{"compound": "titanium disilicide", "space_group": "Fddd, No. 70", "system": "S on Si's site near Si on Ti's site, cell axes in order of increasing length a, b, c", "method": "r2SCAN", "remark": "not checked against measurements", "formation energy relative to that of off-center S on Ti's site [eV]": -0.20}